## Cu host with W solute at T = 800 K
DFT (r2SCAN) results
intergranular segregation free energy: -0.328 eV
most negative segregation energy: -0.516 eV
misfit volume ΔV: 5.81 Å^3

## Al host with Sn solute at T = 600 K
DFT (r2SCAN) results
intergranular segregation free energy: -0.684 eV
most negative segregation energy: -0.892 eV
misfit volume ΔV: 11.1 Å^3

## Cu host with Ta solute at T = 400 K
DFT (r2SCAN) results
intergranular segregation free energy: -0.627 eV
most negative segregation energy: -0.716 eV
misfit volume ΔV: 7.86 Å^3

## Cu host with Os solute at T = 650 K
DFT (r2SCAN) results
intergranular segregation free energy: -0.164 eV
most negative segregation energy: -0.255 eV
misfit volume ΔV: 3.76 Å^3

## Ag host with O solute at T = 850 K
DFT (r2SCAN) results
intergranular segregation free energy: -0.281 eV
most negative segregation energy: -0.703 eV
misfit volume ΔV: 13.2 Å^3

## Cu host with Se solute at T = 600 K
DFT (r2SCAN) results
intergranular segregation free energy: -0.819 eV
most negative segregation energy: -1.11 eV
misfit volume ΔV: 7.65 Å^3

## Al host with Ir solute at T = 550 K
DFT (r2SCAN) results
intergranular segregation free energy: -0.634 eV
most negative segregation energy: -0.826 eV
misfit volume ΔV: -7.57 Å^3

## Ag host with Cd solute at T = 550 K
DFT (r2SCAN) results
intergranular segregation free energy: -0.090 eV
most negative segregation energy: -0.148 eV
misfit volume ΔV: 2.56 Å^3

## Ag host with B solute at T = 600 K
DFT (r2SCAN) results
intergranular segregation free energy: -0.347 eV
most negative segregation energy: -0.742 eV
misfit volume ΔV: 11.0 Å^3

## Ag host with S solute at T = 550 K
DFT (r2SCAN) results
intergranular segregation free energy: -0.496 eV
most negative segregation energy: -0.754 eV
misfit volume ΔV: 1.37 Å^3

## Ni host with La solute at T = 600 K
DFT (r2SCAN) results
intergranular segregation free energy: -2.29 eV
most negative segregation energy: -2.54 eV
misfit volume ΔV: 16.3 Å^3

## Cu host with Y solute at T = 900 K
DFT (r2SCAN) results
intergranular segregation free energy: -1.37 eV
most negative segregation energy: -1.65 eV
misfit volume ΔV: 16.6 Å^3